formula  case  method  remark  binding energy per atom relative to isolated adatoms (positive = bound) [eV]  energy required to detach a single atom from the cluster onto the bare surface as an isolated adatom [eV]  formation energy per atom relative to the bulk metal [eV]  per-atom atomization energy of the supported cluster, to free atoms and the bare surface [eV]
a 5-atom Al cluster on hydroxylated monoclinic HfO2(-111), with 2.3 terminal OH and 2.3 bridging OH per nm²  lowest form found, unreacted with the surface  rev-vdW-DF2  the same calculation in r2SCAN+rVV10 missed its lab check  0.35  0.52  0.86  2.49